[r²SCAN] BaMgAl (I4/mmm): formation enthalpy = -0.2 eV per atom
[PBEsol] Cd₄In₆O₁₂Te (I4̄3m): formation enthalpy = -1.2 eV per atom
[r²SCAN] Hf₃PtZn₂ (P3̄m1): formation enthalpy = -0.4 eV per atom
[PET-OMat-S (machine-learned potential)] Sn7Si (P-43m): formation enthalpy = 0.1 eV per atom
[PBEsol] HfTi2In3 (P-3m1): formation enthalpy = -0.1 eV per atom
[PBEsol] NbRhCu (I4mm): formation enthalpy = -0.2 eV per atom
[vdW-DF2] BaAg₂SiTe₃Se (Cm): formation enthalpy = -0.6 eV per atom
[HSE06] Lu₃S₂ (R3̄m): formation enthalpy = -1.6 eV per atom
[MACE-MPA-0 (machine-learned potential)] Al₃GaPSb₃ (Amm2): formation enthalpy = -0.2 eV per atom
[rVV10] TiWSSe₃ (P3m1): formation enthalpy = -0.7 eV per atom
[r²SCAN] Y₂ZnAl₃ (P6₃/mmc): formation enthalpy = -0.5 eV per atom
[PBEsol] Rb₂HgTe (Fm3̄m): formation enthalpy = -0.7 eV per atom